Simulation summary

According to HSE06, a neutral lead-on-selenium antisite defect (next to 3 Pb) in a sheet of PbSe2Sn (36-atom simulation cell) has a computed largest gap near EF of 0.397 eV, a computed occupied-unoccupied gap of 0.187 eV, a cell spin magnetic moment of 0.000 μB and a maximum spin magnetic moment on a single atom of 0.000 μB. According to HSE06, Br4HgNa2 (Cmmm) has a computed largest gap near EF of 2.996 eV and a computed occupied-unoccupied gap of 2.996 eV. At the DSH level, AlB2N3 (Pm) shows a computed largest gap near EF of 5.394 eV and a computed occupied-unoccupied gap of 5.394 eV. At the HSE06 level, a neutral interstitial lithium atom in ordered Sn0.75Ge0.25O2 (Immm) (24-atom simulation cell) shows a computed largest gap near EF of 2.623 eV and a computed occupied-unoccupied gap of 0.000 eV. According to PBEsol0, Se10Sn3Zr2 (C2/m) has a computed largest gap near EF of 1.733 eV and a computed occupied-unoccupied gap of 1.733 eV. According to HSE06, titanium on the lutetium site in Lu2MnSe4 (I4_1/amd) (sublattice concentration 1/8) has a computed largest gap near EF of 1.736 eV, a computed occupied-unoccupied gap of 1.736 eV, a cell spin magnetic moment of 21 μB and a maximum spin magnetic moment on a single atom of 4.469 μB. At the HSE06 level, gold on the zinc site in GeIn2N4Zn (I-42m) (sublattice concentration 1/4) shows a computed largest gap near EF of 0.372 eV and a computed occupied-unoccupied gap of 0.000 eV. At the evGW0@r²SCAN level, Cu2HgS4Si (Pmn2_1) shows a computed largest gap near EF of 1.318 eV and a computed occupied-unoccupied gap of 1.318 eV.